DFT results

a shorted capacitor of tetragonal (P4mm) KNbO3 (001) between Pt(001) electrodes, 17 cation planes thick, ending in KO, fcc Pt strained to fit the film, abrupt single-domain model, planes counted from the interface that the polarization points away from by r2SCAN+rVV10 (remark: not checked against measurements) => average cation charge from Bader analysis in cation layer 13 0.83 e, average cation charge from Bader analysis in cation layer 14 2.86 e, average cation charge from Bader analysis in cation layer 15 0.83 e, average cation charge from Bader analysis in cation layer 16 2.82 e, average cation charge from Bader analysis in cation layer 17 0.80 e